First-principles data

xenotime YPO4 (I4_1/amd), H in an interstitial position (H(i)), at the defect's most favorable μ limit | r2SCAN with HSE06 band edges | formation energy at the VBM for charge state +1: -1.75 eV | formation energy at the VBM for charge state 0: 3.68 eV | formation energy at the VBM for charge state -1: 7.80 eV
BaSrSn (Pnma), (100) surface, ending in Ba over Sr | DFT-r2SCAN | specific surface energy: 0.52 J/m2